1. GaIn3P2As2 (space group R3m), arsenic-site silicon (next to 3 Ga and 1 In), 1 in 8: r²SCAN+SOC (remark: doubtful: it includes the strain energy of another functional's geometry) substitution energy E_sub 1.69 eV
2. B2 RuAl (space group Pm-3m), Si substituting for Al, 1 in 16: rev-vdW-DF2 (remark: doubtful: it includes the strain energy of another functional's geometry) substitution energy E_sub -0.36 eV
3. Ga2AlAsSb2 (space group P3m1), Cd substituting for Al, 1 in 4: PET-OMAD-S (machine-learned potential) substitution energy E_sub 0.83 eV
4. tetragonal lanthanum carbide, lanthanum-site yttrium, 1 in 8: DFT (PBE) (remark: doubtful: it includes the strain energy of another functional's geometry) substitution energy E_sub 0.09 eV
5. Ga2Sc2YN5 (space group R-3m), gallium-site aluminum, 1 in 6: PET-OMat-S (machine-learned potential) substitution energy E_sub -2.08 eV
6. MoWTaP3 (space group P3m1), phosphorus-site arsenic (next to 3 Ta and 3 W), 1 in 12: r²SCAN+D3(BJ)+SOC (remark: doubtful: it includes the strain energy of another functional's geometry) substitution energy E_sub 0.99 eV
7. KNb4O5F (space group P4/mmm), N substituting for O (4-fold site), 1 in 15: r2SCAN meta-GGA substitution energy E_sub 2.48 eV
8. AlGa3Sb4 (space group P-43m), Sn substituting for Ga, 1 in 12: MACE-MPA-0 (machine-learned potential) substitution energy E_sub 0.50 eV
9. Ge3Sb2Se6 (space group Cm), antimony-site tin (site 1 of 2), 1 in 6: DFT-LDA (remark: doubtful: it includes the strain energy of another functional's geometry) substitution energy E_sub -0.63 eV
10. Al2RuNb (space group I-4m2), ruthenium-site copper, 1 in 8: PET-OMat-S (machine-learned potential) substitution energy E_sub 0.87 eV
11. NiCuAl5 (space group R3m), In substituting for Al (site 3 of 5), 1 in 20: DFT (PBEsol) substitution energy E_sub 0.84 eV
12. Sn3PbO4, lead-site copper in a sheet, 1 in 4: revPBE+D3 (remark: doubtful: it includes the strain energy of another functional's geometry) substitution energy E_sub 1.59 eV
13. fcc platinum, substitutional copper dopant, 1 in 27: r²SCAN+SOC (remark: doubtful: it includes the strain energy of another functional's geometry) substitution energy E_sub -0.49 eV
14. TiSiC2 (space group P3m1), carbon-site phosphorus (site 2 of 6), 1 in 24: DFT-LDA (remark: doubtful: it includes the strain energy of another functional's geometry) substitution energy E_sub 1.20 eV
15. Nb2TaP3 (space group P-6m2), niobium-site hafnium, 1 in 8: DFT (PBE) substitution energy E_sub 0.00 eV
16. SnSSe (space group P3m1), selenium-site arsenic (site 2 of 3), 1 in 12: PET-OMat-S+D3(BJ) (machine-learned potential) substitution energy E_sub 1.46 eV
17. lead zirconate titanate 50/50 (space group P4mm), oxygen-site nitrogen (next to 1 Zr), 1 in 18: SevenNet-0 (machine-learned potential) substitution energy E_sub 4.49 eV
18. SnHfS4 (space group P3m1), sulfur-site chlorine (site 3 of 4), 1 in 16: MACE-MPA-0 (machine-learned potential) (remark: doubtful: it includes the strain energy of another functional's geometry) substitution energy E_sub -0.35 eV
19. GeSb2Se2Te2 (space group R3m), germanium-site indium, 1 in 4: rev-vdW-DF2 substitution energy E_sub -0.40 eV
20. SnLa3 (space group Pm-3m), tin-site bismuth, 1 in 8: PW91 (remark: doubtful: it includes the strain energy of another functional's geometry) substitution energy E_sub -0.14 eV
21. Zr2Ta5C7 (space group P-1), Hf substituting for Ta (site 1 of 3), 1 in 10: DFT (PBE) (remark: doubtful: it includes the strain energy of another functional's geometry) substitution energy E_sub -0.85 eV
22. beta-moly disilicide, molybdenum-site tantalum, 1 in 9: DFT (PBE) substitution energy E_sub 0.10 eV
23. epsilon-gallium monotelluride, tellurium-site bromine (site 1 of 2), 1 in 16: rev-vdW-DF2 substitution energy E_sub 0.09 eV
24. wurtzite aluminium nitride, nitrogen-site germanium, under +2.4% of biaxial strain in the (0001) plane, 1 in 24: PBEsol+D3 (remark: doubtful: it includes the strain energy of another functional's geometry) substitution energy E_sub 8.13 eV